Calculations on atomic H adsorbed on Ru(0001) precovered with 1.3 cymene per nm² (1.59 nm² cell, cymene: p-cymene) with RPBE//rev-vdW-DF2 (remark: the same calculation in rev-vdW-DF2 missed its lab check on clean surfaces; the clean surface's cell may differ in width) yield a change in adsorption energy relative to the clean surface (positive = weaker binding) of 0.00 eV.